Computed values

Q: What does GGA-PBEsol give for a 6-atom Re cluster on bare MgO(100) (unreacted with the surface) (remark: the same calculation in r2SCAN+rVV10 missed its lab check)?
A: The relative energy of the upright or heaped isomer with respect to the flat-lying isomer is -3.40 eV.

Q: What does GGA-PBEsol give for Al_3 cluster on the clean TaC(100) surface (unreacted with the surface) (remark: the same calculation in r2SCAN+rVV10 missed its lab check)?
A: The relative energy of the upright or heaped isomer with respect to the flat-lying isomer is 1.13 eV.

Task: estimate the GGA-PBEsol result for Pd_n (n = 4) on bare rutile-phase TiO2(110) (unreacted with the surface) (remark: the same calculation in r2SCAN+rVV10 missed its lab check; depends on the slab's thickness).
Answer: relative energy of the upright or heaped isomer with respect to the flat-lying isomer 0.08 eV

Task: estimate the GGA-PBEsol result for a 6-atom Sn cluster on bare GaAs(110) (unreacted with the surface) (remark: the same calculation in r2SCAN+rVV10 missed its lab check; the flat form isn't level).
Answer: relative energy of the upright or heaped isomer with respect to the flat-lying isomer 0.28 eV

Task: estimate the rev-vdW-DF2 result for Sn_6 on β-Si3N4(10-10) (4.5 NH2 nm⁻² and 4.5 NH nm⁻²) (unreacted with the surface) (remark: the same calculation in r2SCAN+rVV10 missed its lab check; the flat form isn't level).
Answer: relative energy of the upright or heaped isomer with respect to the flat-lying isomer -1.31 eV

Task: estimate the HSE06+D3(BJ)//r2SCAN+rVV10 result for a supported Re4 cluster on the bare (10-10) facet of ZnO in the wurtzite (B4) structure (unreacted with the surface) (remark: the same calculation in r2SCAN+rVV10 missed its lab check; rests on an intact structure that is metastable against reacting with the surface; the program warned about an electronic state).
Answer: relative energy of the upright or heaped isomer with respect to the flat-lying isomer 1.12 eV

Q: What does GGA-PBEsol give for Ni_5 cluster on 1L-MoTe2 (unreacted with the surface) (remark: the same calculation in r2SCAN+rVV10 missed its lab check; an atom lies within the surface; rests on an intact structure that is metastable against reacting with the surface; the flat form isn't level)?
A: The relative energy of the upright or heaped isomer with respect to the flat-lying isomer is -0.57 eV.

Task: estimate the RPBE result for Ti_4 cluster on the clean RuAl(110) surface (unreacted with the surface) (remark: the same calculation in r2SCAN+rVV10 missed its lab check).
Answer: relative energy of the upright or heaped isomer with respect to the flat-lying isomer 2.57 eV